DFT results

reaction Ru(CH2CHCHCH2)(PhEt)* → Ru(cyclo[C(CHCH3)CHCHCHCHCH])(CH2CHCHCH2)* + H* on Ru(0001), PhEt: ethylbenzene; rev-vdW-DF2 (remark: this method missed its lab check; a bond is so stretched that an adsorbate may be little more than its pieces; the barrier may be far too high, as the path may not begin at the reactant's lowest pose); activation barrier from the adsorbed reactant: 0.60 eV
As vacancy in the interface region of Al2O3 on As-terminated GaAs(001), 3.6 Å into the GaAs from interface 1, the upper As-terminated (001) face of GaAs against Al2O3, at a site bonded to 4 Ga; DFT-HSE06 (remark: one site in one model; the defect moves or rebonds away from this site; not converged with the cell's size; this method missed its lab check); effective correlation energy U (charge -1): 0.78 eV; effective correlation energy U (charge -2): -0.30 eV